Calculated properties

Co<sub>5</sub>Ni<sub>3</sub> [No. 65] by LDA => net moment 1.2 μB/atom
Mo2ZrVSe8 [Pmm2] by r2SCAN => net moment 0.1 μB/atom
SrBiFeNbO<sub>6</sub> [No. 146] by PBE0-1/3 => net moment 0.4 μB/atom
AgCrTe<sub>2</sub> [No. 8] by HSE06 (remark: not the ground state) => net moment 0.0 μB/atom
CeTeF [No. 194] by r2SCAN => net moment 0.3 μB/atom
Rb<sub>2</sub>MnBr<sub>4</sub> [No. 139], cell parameters taken from Rb<sub>2</sub>MnCl<sub>4</sub> by HSE06 => net moment 0.7 μB/atom
CaCo7O12 [Im-3] by HSE06 (remark: not the ground state) => net moment 0.3 μB/atom
ordered MnSe<sub>0.5</sub>Te<sub>0.5</sub> [No. 59] by BLYP (remark: not the ground state) => net moment 2.4 μB/atom
Cr<sub>3</sub>Al<sub>4</sub> [No. 139] by TASK => net moment 0.3 μB/atom
In<sub>2</sub>VF<sub>6</sub> [No. 12], alternating spin-up and spin-down (110) planes by BEEF-vdW => net moment 0.0 μB/atom
dicalcium ruthenate [No. 64] by MS-PBEl => net moment 0.3 μB/atom
FeNi2Ga [P4/mmm] by PBEsol => net moment 0.8 μB/atom; vs observed: FeNi2Ga (orthorhombic martensite): saturation moment per atom = 0.792 μB (5 K)
VPtS4 [P-3m1] by rev-vdW-DF2 => net moment 0.2 μB/atom
CoNi3Cu2 [P-3m1] by MVS => net moment 0.7 μB/atom
Sc<sub>2</sub>CrPd<sub>9</sub> [No. 123] by mBEEF => net moment 0.2 μB/atom
ScNbMnFe [No. 131], under biaxial strain of +3% in the (001) plane by PBEsol => net moment 0.1 μB/atom